DFT results

At the HSE06 level, the (Te_Si–Se_Si) defect complex in silicon (μ_tot(q = +1) = 1 μB, μ_tot(q = 0) = 0 μB) (remark: depends on the cell's size; such barriers missed their lab check, and real ones can be far lower) shows a Marcus barrier for electron capture in charge state +1 of 0.11 eV.

According to HSE06, Re_Mo in 2H-molybdenum(IV) sulfide (space group P63/mmc, no. 194) (μ_tot(q = +1) = 0 μB, μ_tot(q = 0) = 1 μB) (remark: the carrier changes its orbital on the way; such barriers missed their lab check, and real ones can be far lower) has a Marcus barrier for electron capture in charge state +1 of 0.03 eV, a classical barrier for hole capture at charge state 0 (configuration-coordinate diagram) of 0.43 eV and a Marcus hole-capture barrier, q = 0 of 0.71 eV.

According to r2SCAN, F_O in quartz-type germanium oxide (μ_tot(q = 0) = 1 μB, μ_tot(q = -1) = 0 μB, q = 0 in a metastable atomic configuration) (remark: one charge is never the lowest (negative U); it has rearranged away from the named sites; one vibration describes it poorly; from an extrapolated curve; such barriers missed their lab check, and real ones can be far lower) has a Marcus barrier for electron capture in charge state 0 of 0.06 eV.

According to HSE06, the (H_i–S_O) defect complex in monoclinic hafnium dioxide (space group P21/c, no. 14) (3-fold Hf-coordinated O site, mean distance 2.08 Å, total magnetic moment 1 μB for q = +2 and 0 μB for q = +1) (remark: it has rearranged away from the named sites; one charge is never the lowest (negative U); such barriers missed their lab check, and real ones can be far lower) has a Marcus barrier for electron capture in charge state +2 of 1.87 eV.

At the HISS level, Cr_La in hexagonal lanthanum(III) oxide (space group P-3m1, no. 164) (μ_tot(q = -1) = 4 μB, μ_tot(q = -2) = 5 μB, q = -1 in a metastable atomic configuration) (remark: one charge is never the lowest (negative U); the spin is unsure; the host also self-traps holes; such barriers missed their lab check, and real ones can be far lower) shows a Marcus hole-capture barrier, q = -2 of 2.40 eV.

At the HISS level, Sb on Si's site next to a vacancy of Si in zinc-blende SiGe (space group F-43m) (an ordered alloy, net spin 1 μB at charge 0 and 2 μB at charge -1) (remark: the same atoms are lower as another defect; the spin is unsure; other motions may carry the capture; such barriers missed their lab check, and real ones can be far lower) shows a Marcus hole-capture barrier, q = -1 of 0.40 eV.

At the r2SCAN level, the (V_C–N_C) defect complex in 4H-silicon carbide (hk configuration on the C sublattice, M = 0 μB (q = +1) and 1 μB (q = 0), metastable geometry in the +1 charge state) (remark: such barriers missed their lab check, and real ones can be far lower) shows a Marcus barrier for electron capture in charge state +1 of 0.31 eV and a Marcus hole-capture barrier, q = 0 of 0.24 eV.

At the DD-r2SCAN level, the (V_O–Sn_In) defect complex in bixbyite indium sesquioxide (6-fold O-coordinated In site, mean distance 2.19 Å, total magnetic moment 1 μB for q = +2 and 0 μB for q = +1) (remark: one charge is never the lowest (negative U); the pair isn't bound at some charges; the host also self-traps holes; from an extrapolated curve; such barriers missed their lab check, and real ones can be far lower) shows a Marcus hole-capture barrier, q = +1 of 0.99 eV.